Rb2LiAlH6 (Fm-3m, #225), substitutional Ba on the Rb site, 1 out of 8 | r²SCAN (remark: doubtful) | net spin magnetization integrated over the cell: 0.409 Bohr magnetons | largest on-site spin moment: 0.013 Bohr magnetons
ordered PbSe0.5Te0.5 (R3m, #160), substitutional Sb on the Se site, 1 out of 7 | GGA-PBEsol (remark: doubtful) | net spin magnetization integrated over the cell: 0.238 Bohr magnetons | largest on-site spin moment: 0.028 Bohr magnetons
Mg2CdZn3S6 (Cm, #8), neutral Zn monovacancy (site 1 of 3), 48-atom supercell | GGA-PBEsol (remark: doubtful: it relaxed to a cell whose proportions differ from the given one's by over 8%) | net spin magnetization integrated over the cell: 0.751 Bohr magnetons | largest on-site spin moment: 0.119 Bohr magnetons
Na5H4F (R-3m), neutral H interstitial, 30-atom cell | GGA-PBEsol | net spin magnetization integrated over the cell: 1 Bohr magnetons | largest on-site spin moment: 0.041 Bohr magnetons
Zn6SSe5 (R3, #146), substitutional Ga on the Zn site (site 4 of 4), 1 out of 24 | r²SCAN (remark: doubtful: the moment doesn't fit the electron count, so bands are partly filled on this k-mesh) | net spin magnetization integrated over the cell: 0.750 Bohr magnetons | largest on-site spin moment: 0.201 Bohr magnetons
Ba3AlN3 (P63/m, #176), neutral Ba monovacancy, 42-atom supercell | vdW-DF-cx (remark: doubtful: the moment doesn't fit the electron count, so bands are partly filled on this k-mesh) | net spin magnetization integrated over the cell: 1.499 Bohr magnetons | largest on-site spin moment: 0.376 Bohr magnetons
rocksaline MgMoN2, substitutional Lu on the Mo site, 1 out of 8 | HSE (remark: doubtful) | net spin magnetization integrated over the cell: 0.778 Bohr magnetons | largest on-site spin moment: 0.180 Bohr magnetons
6H-carborundum, substitutional Cd on the Si site (site 3 of 3), 1 out of 24 | SCAN+rVV10 (remark: doubtful: the moment doesn't fit the electron count, so bands are partly filled on this k-mesh) | net spin magnetization integrated over the cell: 0.876 Bohr magnetons | largest on-site spin moment: 0.137 Bohr magnetons
Mn2GeBr6 (C2/m, #12), substitutional S on the Br site (next to 2 Ge and 1 Mn), 1 out of 24 | rVV10 | net spin magnetization integrated over the cell: 39 Bohr magnetons | largest on-site spin moment: 4.503 Bohr magnetons
NiPbF6 (R-3, #148), substitutional Bi on the Pb site, 1 out of 4 | BEEF-vdW (remark: doubtful: the moment doesn't fit the electron count, so bands are partly filled on this k-mesh) | net spin magnetization integrated over the cell: 8.328 Bohr magnetons | largest on-site spin moment: 1.694 Bohr magnetons
NaCaCrH6 (F-43m, #216), substitutional Zn on the Cr site, 1 out of 4 | r²SCAN | net spin magnetization integrated over the cell: 10 Bohr magnetons | largest on-site spin moment: 2.201 Bohr magnetons
CaPdO3 (P6322, #182), substitutional Na on the Ca site, 1 out of 6 | GGA-PBEsol (remark: doubtful) | net spin magnetization integrated over the cell: 0.006 Bohr magnetons | largest on-site spin moment: 0.000 Bohr magnetons
Ba2LaNbO6 (C2/m, #12), substitutional P on the O site (5-fold site), 1 out of 24 | BLYP | net spin magnetization integrated over the cell: 1 Bohr magnetons | largest on-site spin moment: 0.560 Bohr magnetons
wolframite-type indium orthoniobate, substitutional Pt on the In site, 1 out of 8 | r²SCAN | net spin magnetization integrated over the cell: 1 Bohr magnetons | largest on-site spin moment: 0.538 Bohr magnetons
Cu2CdGeTe4 (I-42m, #121), substitutional Lu on the Cd site, 1 out of 4 | r²SCAN (remark: doubtful) | net spin magnetization integrated over the cell: 0.481 Bohr magnetons | largest on-site spin moment: 0.029 Bohr magnetons
2H-barium nickel trioxide, substitutional Se on the Ni site, 1 out of 6 | r2SCAN+rVV10 | net spin magnetization integrated over the cell: 2 Bohr magnetons | largest on-site spin moment: 0.806 Bohr magnetons
Ge2Si (P31m), neutral Ge vacancy (next to 4 Ge), 36-atom cell | LAK (remark: doubtful: the moment doesn't fit the electron count, so bands are partly filled on this k-mesh) | net spin magnetization integrated over the cell: 0.500 Bohr magnetons | largest on-site spin moment: 0.131 Bohr magnetons
Sr2CN2F2 (P-3m1, #164), substitutional O on the F site, 1 out of 8 | r²SCAN | net spin magnetization integrated over the cell: 1 Bohr magnetons | largest on-site spin moment: 0.256 Bohr magnetons
GaAl5P6 (P31m, #157), neutral Al monovacancy (site 1 of 2), 36-atom supercell | r²SCAN (remark: doubtful: the moment doesn't fit the electron count, so bands are partly filled on this k-mesh) | net spin magnetization integrated over the cell: 1.5 Bohr magnetons | largest on-site spin moment: 0.314 Bohr magnetons
MnZn2O3 (Cc, #9), neutral Mn monovacancy, 36-atom supercell | r²SCAN | net spin magnetization integrated over the cell: 3 Bohr magnetons | largest on-site spin moment: 4.105 Bohr magnetons
wolframite-type gallium orthotantalate, substitutional Ir on the Ta site, 1 out of 4 | SOGGA | net spin magnetization integrated over the cell: 2 Bohr magnetons | largest on-site spin moment: 1.025 Bohr magnetons
ordered In0.5Ga0.5S0.25Se0.75 (Pm, #6), neutral Ga monovacancy (next to 1 Ga, 2 S and 1 Se), 32-atom supercell | r2SCAN+D4 (remark: doubtful: the moment doesn't fit the electron count, so bands are partly filled on this k-mesh) | net spin magnetization integrated over the cell: 0.832 Bohr magnetons | largest on-site spin moment: 0.124 Bohr magnetons
MnZn3Te4 (P-42m), P substituting for Te, 1 in 16 | r²SCAN (remark: doubtful) | net spin magnetization integrated over the cell: 0.406 Bohr magnetons | largest on-site spin moment: 4.446 Bohr magnetons
MgIn2SnO6 (R3), neutral Mg vacancy, 40-atom cell | GGA-PBEsol | net spin magnetization integrated over the cell: 2 Bohr magnetons | largest on-site spin moment: 0.260 Bohr magnetons